Formula & Case & Functional & Remark & Result \\
\hline
a free-standing (101) film of 8 cation layers cut from polar orthorhombic (Pca21) ZrO2 & polar axis c, with 3 × (O added as a peroxide) on each face per 37 Å² cell & r2SCAN+rVV10 & not checked against measurements & change from the bulk in the spacing between cation layers 1 and 2 (counted from the polarization's positive face) -8.1 %; change from the bulk in the spacing between cation layers 2 and 3 (counted from the polarization's positive face) 12.5 %; change from the bulk in the spacing between cation layers 3 and 4 (counted from the polarization's positive face) 4.0 %; change from the bulk in the spacing between cation layers 4 and 5 (counted from the polarization's positive face) -1.8 %; change from the bulk in the spacing between cation layers 5 and 6 (counted from the polarization's positive face) 5.5 %; change from the bulk in the spacing between cation layers 6 and 7 (counted from the polarization's positive face) -0.7 % \\
AlCpI2 adsorbed on Al/Sc-terminated Al3Sc(111) & - & detailed balance with unit sticking on RPBE//rev-vdW-DF2 & the same calculation in rev-vdW-DF2 missed its lab check on binding energies & log10 of the desorption rate constant in s⁻¹ (200 °C) 8.5; log10 of the desorption rate constant in s⁻¹ (300 °C) 10.0; log10 of the desorption rate constant in s⁻¹ (400 °C) 11.0 \\